Computed values

iron cobalt nickel boride Fe₂CoNiB₄ (Pm), (100)-plane biaxial strain: -1.5%, cell clamped out of plane; MACE-MPA-0 (machine-learned potential); strain energy: 6.507 meV per atom; average in-plane stress (σxx + σyy)/2 (tensile > 0): -9.257 GPa